Nb5Si3 (Fmmm); HISS; average DOS within approximately ±0.4 eV of the Fermi level: 0.298 states/eV per atom
Ru1 Ta2 W2 (#139), neutral vacancy on the W sublattice, 25-atom simulation cell; DFT-PBEsol; average DOS within approximately ±0.4 eV of the Fermi level: 0.639 states/eV per atom